Computed values

HSE06 run on PbRb2Cl4 in C2/m (remark: doubtful: it relaxed to a cell whose proportions differ from the given one's by over 8%) finished: formation energy = -1.70 eV/atom
WC run on ScCsS2 in P6_3/mmc (remark: doubtful: it includes the strain energy of another functional's geometry) finished: formation energy = -1.98 eV/atom
HSE06 run on MoW2Se4Te2 in P-6m2 (remark: doubtful: it includes the strain energy of another functional's geometry) finished: formation energy = -0.50 eV/atom
PET-OMat-S (machine-learned potential) run on ordered Cd0.25Hg0.25Zn0.5Te in Cm finished: formation energy = -0.37 eV/atom
r²SCAN+D3(BJ) run on Sn3ZrS5Te3 in P3m1 finished: formation energy = -0.63 eV/atom
optB88-vdW run on Sc3CP in Cmcm (remark: doubtful: it includes the strain energy of another functional's geometry) finished: formation energy = -1.07 eV/atom
BEEF-vdW run on Sc4FeIr in P4/mmm finished: formation energy = -0.39 eV/atom
SCAN+rVV10 run on MgCa2Se3 in Immm finished: formation energy = -1.98 eV/atom
HSE06 run on Re5Fe3 in Cmmm (remark: doubtful: it includes the strain energy of another functional's geometry) finished: formation energy = 0.71 eV/atom
r²SCAN run on NiTeMoO6 in P2_12_12 (remark: not the ground state; doubtful: it includes the strain energy of another functional's geometry) finished: formation energy = -1.55 eV/atom
r²SCAN+SOC run on V5Se2 in I4/mmm (remark: doubtful: it includes the strain energy of another functional's geometry) finished: formation energy = -0.43 eV/atom
PBEsol run on CdAg2Br2I2 in P1 finished: formation energy = -0.58 eV/atom
LDA run on wurtzite cadmium selenide finished: formation energy = -0.54 eV/atom [measured: formation enthalpy = -144.8 kJ/mol]
SCAN run on MgCu4Zr in F-43m (remark: doubtful: it includes the strain energy of another functional's geometry) finished: formation energy = -0.21 eV/atom
MACE-MPA-0+D3(BJ) (machine-learned potential) run on MgSnN2O8 in C2/m finished: formation energy = -0.91 eV/atom
BEEF-vdW run on AgPt2Cr in P4/mmm finished: formation energy = -0.19 eV/atom
r²SCAN+rVV10 run on Ga4Mn3PdY2 in P-4m2 finished: formation energy = -0.49 eV/atom
LDA run on Cu2Mg2Ba3Sb4 in P-3m1 finished: formation energy = -0.74 eV/atom
SevenNet-0 (machine-learned potential) run on KHf3O2 in Immm (remark: doubtful: it relaxed to a cell whose proportions differ from the given one's by over 8%) finished: formation energy = -1.29 eV/atom
HSE06 run on Pd4Co3Fe8Mn in P4mm (remark: doubtful) finished: formation energy = -0.27 eV/atom
r²SCAN run on VY3O6 in R3 finished: formation energy = -3.46 eV/atom
MACE-MPA-0 (machine-learned potential) run on CaSnCl6 in P312 finished: formation energy = -1.56 eV/atom
rev-vdW-DF2 run on SiBiS in C2/m finished: formation energy = -0.25 eV/atom
optB88-vdW run on Sc4SiPS2 in Cccm (remark: doubtful: it includes the strain energy of another functional's geometry) finished: formation energy = -1.74 eV/atom